Calculated properties

Crystal & Space group & Method & Remark & Result \\
\hline
Al2NP & Pmma & PET-MAD-S 1.6+D3(BJ) (machine-learned potential) & doubtful: the cells may differ in a second way, such as a distortion that only some of them made, so their differences needn't come from the stated change & cell volume per atom 14.1 Å³ per atom \\
Ca$_2$ZrSnO$_6$ & Pm, no. 6 & PBE0@PBE & - & calculated direct band gap 5.508 eV \\
Ta$_3$Ir$_2$PdGaAl$_2$ & Amm2, no. 38 & LDA & - & cell volume per atom 15.2 Å³ per atom \\
AlSCl & P2$_1$/m, no. 11 & MS1 & - & calculated direct band gap 4.508 eV \\